Computed values

According to PBE0-D3(BJ)//ωB97X-D3(BJ), dissociative ionization of gaseous VF5 into VF4 + F⁺ + 2 e⁻ by electron impact (remark: not checked against measurements; a structure keeps a stray imaginary mode) has a thermochemical threshold energy at 0 K of 19.95 eV.